Simulation summary

At the DFT-r2SCAN level, intermetallic LiY<sub>6</sub>Al<sub>5</sub> (Cmmm) shows an average atomic basin volume of lithium from Bader analysis of 3.9 Å^3, an average atomic basin volume of yttrium from Bader analysis of 18.8 Å^3 and an average atomic basin volume of aluminum from Bader analysis of 33.5 Å^3. At the DFT-r2SCAN level, intermetallic EuCu<sub>2</sub>Sn<sub>2</sub> (C2/m) shows an average atomic basin volume of europium from Bader analysis of 21.1 Å^3, an average atomic basin volume of copper from Bader analysis of 16.5 Å^3 and an average atomic basin volume of tin from Bader analysis of 26.8 Å^3. At the DFT-r2SCAN level, the lanthanum magnesium silicide La<sub>2</sub>Mg<sub>6</sub>Si<sub>3</sub> (P-62m) shows an average atomic basin volume of lanthanum from Bader analysis of 25.5 Å^3, an average atomic basin volume of magnesium from Bader analysis of 8.9 Å^3 and an average atomic basin volume of silicon from Bader analysis of 42.5 Å^3. At the DFT-r2SCAN level, Ca2ScAlSe5 (Cmc21, orthorhombic) shows an average atomic basin volume of calcium from Bader analysis of 14.5 Å^3, an average atomic basin volume of scandium from Bader analysis of 10.8 Å^3, an average atomic basin volume of aluminum from Bader analysis of 5.9 Å^3 and an average atomic basin volume of selenium from Bader analysis of 34.4 Å^3. At the DFT-r2SCAN level, YHfAu6 (Pmm2) shows an average atomic basin volume of yttrium from Bader analysis of 13.5 Å^3, an average atomic basin volume of hafnium from Bader analysis of 13.1 Å^3 and an average atomic basin volume of gold from Bader analysis of 20.7 Å^3. According to DFT-r2SCAN, La3Co2Si2N3 (I4/mmm) has an average atomic basin volume of lanthanum from Bader analysis of 19.8 Å^3, an average atomic basin volume of cobalt from Bader analysis of 14.1 Å^3, an average atomic basin volume of silicon from Bader analysis of 10.8 Å^3 and an average atomic basin volume of nitrogen from Bader analysis of 16.3 Å^3. At the DFT-r2SCAN level, CdSiN<sub>2</sub> (I-42d) shows an average atomic basin volume of cadmium from Bader analysis of 15.2 Å^3, an average atomic basin volume of silicon from Bader analysis of 3.2 Å^3 and an average atomic basin volume of nitrogen from Bader analysis of 14.3 Å^3. At the DFT-r2SCAN level, Zn<sub>2</sub>PO<sub>4</sub>F (C2/c) shows an average atomic basin volume of zinc from Bader analysis of 9.2 Å^3, an average atomic basin volume of phosphorus from Bader analysis of 2.7 Å^3, an average atomic basin volume of oxygen from Bader analysis of 13.4 Å^3 and an average atomic basin volume of fluorine from Bader analysis of 12.8 Å^3. According to DFT-r2SCAN, intermetallic NbRhPdAu (I-4m2) has an average atomic basin volume of niobium from Bader analysis of 12.8 Å^3, an average atomic basin volume of rhodium from Bader analysis of 16.2 Å^3, an average atomic basin volume of palladium from Bader analysis of 15.7 Å^3 and an average atomic basin volume of gold from Bader analysis of 17.9 Å^3. At the DFT-r2SCAN level, Ba2Y3Si2O8F5 (Pba2) shows an average atomic basin volume of barium from Bader analysis of 24.3 Å^3, an average atomic basin volume of yttrium from Bader analysis of 12.1 Å^3, an average atomic basin volume of silicon from Bader analysis of 2.8 Å^3, an average atomic basin volume of oxygen from Bader analysis of 15.3 Å^3 and an average atomic basin volume of fluorine from Bader analysis of 14.6 Å^3. According to DFT-r2SCAN, Cs2U3HfO12 (R-3m) has an average atomic basin volume of cesium from Bader analysis of 41.0 Å^3, an average atomic basin volume of uranium from Bader analysis of 14.2 Å^3, an average atomic basin volume of hafnium from Bader analysis of 10.0 Å^3 and an average atomic basin volume of oxygen from Bader analysis of 16.7 Å^3. At the r²SCAN+rVV10 level, C<sub>13</sub>H<sub>9</sub>Cl<sub>2</sub>N<sub>5</sub>OS<sub>2</sub> (P-1) shows an average atomic basin volume of carbon from Bader analysis of 9.1 Å^3, an average atomic basin volume of hydrogen from Bader analysis of 6.0 Å^3, an average atomic basin volume of oxygen from Bader analysis of 17.5 Å^3, an average atomic basin volume of nitrogen from Bader analysis of 14.1 Å^3, an average atomic basin volume of sulfur from Bader analysis of 24.9 Å^3 and an average atomic basin volume of chlorine from Bader analysis of 30.0 Å^3. At the r²SCAN+rVV10 level, TaLi<sub>3</sub>SeS<sub>3</sub> (R3m) shows an average atomic basin volume of lithium from Bader analysis of 3.9 Å^3, an average atomic basin volume of tantalum from Bader analysis of 15.0 Å^3, an average atomic basin volume of selenium from Bader analysis of 48.9 Å^3 and an average atomic basin volume of sulfur from Bader analysis of 42.0 Å^3. According to DFT-r2SCAN, intermetallic Pt<sub>2</sub>NiAl (I4/mmm) has an average atomic basin volume of platinum from Bader analysis of 19.6 Å^3, an average atomic basin volume of nickel from Bader analysis of 10.5 Å^3 and an average atomic basin volume of aluminum from Bader analysis of 4.9 Å^3. According to r²SCAN+rVV10, the potassium barium thorium selenide K<sub>2</sub>BaThSe<sub>4</sub> (P2/m) has an average atomic basin volume of potassium from Bader analysis of 22.5 Å^3, an average atomic basin volume of barium from Bader analysis of 27.5 Å^3, an average atomic basin volume of thorium from Bader analysis of 22.8 Å^3 and an average atomic basin volume of selenium from Bader analysis of 42.7 Å^3. At the r²SCAN+rVV10 level, C<sub>8</sub>H<sub>12</sub>N<sub>8</sub>O<sub>5</sub> (P-1) shows an average atomic basin volume of carbon from Bader analysis of 5.8 Å^3, an average atomic basin volume of hydrogen from Bader analysis of 2.7 Å^3, an average atomic basin volume of oxygen from Bader analysis of 16.5 Å^3 and an average atomic basin volume of nitrogen from Bader analysis of 14.9 Å^3. According to DFT-r2SCAN, Y6MnSi2S14 (P3, trigonal) has an average atomic basin volume of yttrium from Bader analysis of 14.5 Å^3, an average atomic basin volume of manganese from Bader analysis of 10.9 Å^3, an average atomic basin volume of silicon from Bader analysis of 5.3 Å^3 and an average atomic basin volume of sulfur from Bader analysis of 26.4 Å^3. At the DFT-r2SCAN level, C14 Cr<sub>2</sub>Hf shows an average atomic basin volume of hafnium from Bader analysis of 14.5 Å^3 and an average atomic basin volume of chromium from Bader analysis of 15.2 Å^3. At the DFT-r2SCAN level, the yttrium manganese aluminum sulfide YMnAlS<sub>4</sub> (Imma) shows an average atomic basin volume of yttrium from Bader analysis of 13.9 Å^3, an average atomic basin volume of manganese from Bader analysis of 11.8 Å^3, an average atomic basin volume of aluminum from Bader analysis of 5.7 Å^3 and an average atomic basin volume of sulfur from Bader analysis of 29.6 Å^3. At the DFT-r2SCAN level, Li<sub>2</sub>SiSe<sub>3</sub> (Cmc2<sub>1</sub>) shows an average atomic basin volume of lithium from Bader analysis of 3.9 Å^3, an average atomic basin volume of silicon from Bader analysis of 8.6 Å^3 and an average atomic basin volume of selenium from Bader analysis of 40.6 Å^3. At the DFT-r2SCAN level, intermetallic HfCo<sub>6</sub>Al<sub>5</sub> (Cmmm) shows an average atomic basin volume of hafnium from Bader analysis of 12.0 Å^3, an average atomic basin volume of cobalt from Bader analysis of 17.5 Å^3 and an average atomic basin volume of aluminum from Bader analysis of 5.9 Å^3. According to r²SCAN+U, CoMoF6 (R-3) has an average atomic basin volume of cobalt from Bader analysis of 9.1 Å^3, an average atomic basin volume of molybdenum from Bader analysis of 10.5 Å^3 and an average atomic basin volume of fluorine from Bader analysis of 14.5 Å^3. At the r²SCAN+rVV10 level, C<sub>26</sub>H<sub>10</sub>N<sub>4</sub>S<sub>4</sub> (P-1) shows an average atomic basin volume of carbon from Bader analysis of 9.8 Å^3, an average atomic basin volume of hydrogen from Bader analysis of 6.3 Å^3, an average atomic basin volume of nitrogen from Bader analysis of 22.4 Å^3 and an average atomic basin volume of sulfur from Bader analysis of 24.1 Å^3. According to r²SCAN+rVV10, IO<sub>2</sub>F (P2<sub>1</sub>2<sub>1</sub>2<sub>1</sub>) has an average atomic basin volume of iodine from Bader analysis of 14.3 Å^3, an average atomic basin volume of oxygen from Bader analysis of 14.3 Å^3 and an average atomic basin volume of fluorine from Bader analysis of 14.0 Å^3.